Simulation summary

The (100) surface of HfZr3N4 in Imm2 (7.9 Å film) was studied in GGA-PBEsol, where its density of electronic states g(E) within roughly 0.2 eV on either side of the Fermi level equals 0.584 states/eV per atom.

Within DFT-LDA, tetragonal CuO (101) in P4₂/mmc, #131 (5.0 Å film) is found to have a density of electronic states g(E) within roughly 0.2 eV on either side of the Fermi level of 0.635 states/eV per atom.

Within PBEsol+D3(BJ), the (11-20) surface of Au2AgSn in P-6m2 (4.2 Å film) is found to have a density of electronic states g(E) within roughly 0.2 eV on either side of the Fermi level of 0.491 states/eV per atom.

Within PW91, Rh is found to have a density of electronic states g(E) within roughly 0.2 eV on either side of the Fermi level of 1.369 states/eV per atom and a Fermi-surface average of vF of 5.883 10⁵ m/s.